Computed values

r2SCAN+rVV10 gives a shorted capacitor of polar (Pca21) Hf0.5Zr0.5O2 (111) between Ru(0001) electrodes (6 cation planes thick, ordered alloy, hcp Ru strained to fit the film, abrupt single-domain model, polarization counted from cubic fluorite, polarized from bottom to top, with one O vacancy just above cation plane 5 from the bottom (by its place in the cubic fluorite), on a site that is fourfold in the bulk, one per 45 Å², neutral cell, planes counted from the interface that the polarization points away from) (remark: not checked against measurements) a mean cation Bader charge in cation plane 1 of 2.56 e, a mean cation Bader charge in cation plane 2 of 2.67 e, a mean cation Bader charge in cation plane 3 of 2.67 e, a mean cation Bader charge in cation plane 4 of 2.67 e, a mean cation Bader charge in cation plane 5 of 2.64 e and a mean cation Bader charge in cation plane 6 of 2.39 e.
r2SCAN+rVV10 gives an orthorhombic (Pca2_1) Hf0.5Zr0.5O2(001) ferroelectric capacitor with Mo(110) electrodes at zero bias (8 cation planes thick, ordered alloy, bcc Mo strained to fit the film, abrupt single-domain model, polarization counted from cubic fluorite, with 1/2 O removed and 1/2 N added for each outermost cation at its top interface, polarized away from the top interface, planes counted from the interface that the polarization points away from) (remark: not checked against measurements) a mean cation Bader charge in cation plane 1 of 2.43 e, a mean cation Bader charge in cation plane 2 of 2.67 e, a mean cation Bader charge in cation plane 3 of 2.67 e, a mean cation Bader charge in cation plane 4 of 2.67 e, a mean cation Bader charge in cation plane 5 of 2.67 e and a mean cation Bader charge in cation plane 6 of 2.67 e.